Simulation summary

- interstitial H near the interface of Al2O3 on cation-terminated In0.5Ga0.5As(001), 4.4 Å into the amorphous Al2O3 from interface 1, the upper cation-terminated (001) face of In0.5Ga0.5As against Al2O3, bonded to 1 O at charge +1, bonded to 1 Al at charge -1: DFT-HSE06 (remark: one site in one model; one charge is only metastable; not converged with the cell's size; its depth differs with its charge; this method missed its lab check) (+1/-1) charge transition level above the a-Al2O3 VBM 3.71 eV, CTL (+1/-1) depth below the a-Al2O3 CBM 1.73 eV
- V_Ga near the HfO2/GaN(0001) interface, 1.6 Å into GaN from interface 2, N-polarity (000-1) face of GaN touching HfO2, 4 bonds to N: DFT-HSE06 (remark: one site in one model; a metastable level; the defect moves or rebonds away from this site; includes a wider rearrangement of the stack; not converged with the cell's size; this method missed its lab check) ε(+4/+3) − E_VBM, GaN 1.28 eV, trap depth below the GaN conduction band edge, +4/+3 transition 1.93 eV, (+4/+3) charge transition level above the a-HfO2 VBM 1.95 eV, CTL (+4/+3) depth below the a-HfO2 CBM 3.61 eV
- 2H-WS2 (P63/mmc) with Cl on 1% of the S sites (3.7×10²⁰ cm⁻³), bulk layered crystal, periodic array of neutral dopants, at the undoped r2SCAN+rVV10 lattice, site symmetry m, no spin-orbit coupling: LAK on r2SCAN+rVV10 geometries (remark: not checked against measurements; another form is close in energy, and other methods may prefer it) energy shift upon doping of the lowest majority-spin level of the split conduction band minimum -0.027 eV, percentage spectral weight in the lowest-lying majority-spin level of the split conduction band bottom 83 %, shift of the second-lowest majority-spin component of the split CBM relative to the undoped CBM 0.032 eV, share of spectral weight in the second-lowest sublevel of the split CBM, majority spin 8 %
- amorphous In-Ga-Zn-O (In:Ga:Zn = 2:3:1), O atom (bonded to 1 In and 2 Ga; 3.77 Å from the defect) at interstitial H (charge +1; as a hydroxyl; nearest metals Ga at 2.4 Å, Ga at 2.5 Å, Ga at 2.9 Å, Ga at 2.9 Å and In at 3.4 Å): DFT-r2SCAN (remark: such values missed their lab check; a learned potential made the glass) nuclear quadrupole coupling constant C_Q of ¹⁷O 5.75 MHz, EFG asymmetry parameter η 0.60
- zinc-blende boron nitride, Ti in an interstitial position, neutral charge state: DFT-HSE06 (remark: from a small supercell, whose images affect the defect strongly) distance between Ti and its 3 nearest B neighbours 1.88 Å, Ti–B bond-stretching stiffness for each of the 3 B atoms closest to Ti 21.0 eV/Å², distance between Ti and its 4th closest B neighbour 1.89 Å, k_stretch(Ti–B) for the 4th nearest B 27.1 eV/Å², distance between Ti and its 3 nearest N neighbours 1.91 Å, Ti–N bond-stretching stiffness for each of the 3 N atoms closest to Ti 17.8 eV/Å²
- the reaction CH3OH* → CH2OH* + H* on Ru(10-15) precovered with 1.8 (EtCp) per nm², 1.69 nm² cell: RPBE//rev-vdW-DF2 energy barrier for the surface reaction from the adsorbed initial state 0.71 eV, Ea of the reverse step, with the products adsorbed apart as the reference 1.00 eV
- H2O(aq) + Al(OH)2(NHAlF(OH)(H2O))(H2O)(aq) → Al(OH)2(NH2)(H2O)(aq) + AlF(OH)2(H2O)(aq), in pure water, 1 M undissociated molecules, continuum solvation only: ωB97M-V/SMD//B3LYP-D4 (remark: checked against only a few measurements) ΔG_rxn at 25 °C -32.5 kJ mol⁻¹, electronic energy of reaction -9.2 kJ mol⁻¹
- amorphous In-Ga-Zn-O (In:Ga:Zn = 2:1:1), O atom (bonded to 1 In and 3 Zn; 3.33 Å from the defect) at interstitial H (charge +1; as a hydroxyl; nearest metals Zn at 2.5 Å, In at 2.6 Å, Zn at 2.7 Å, Ga at 2.9 Å and Zn at 2.9 Å): LAK on r2SCAN geometries (remark: such values missed their lab check; a learned potential made the glass; includes a lasting rearrangement of the glass) nuclear quadrupole coupling constant C_Q of ¹⁷O -1.22 MHz